Simulation summary

1. PbSnO2 in #99, (001) plane strained biaxially by +3.6%: GW (G0W0 from LDA) calculated smallest direct gap 2.598 eV
2. PdPt2Ni in #47, uniaxially strained by -3.6% along [010], zero transverse strain: LDA net moment 0.00 μB per atom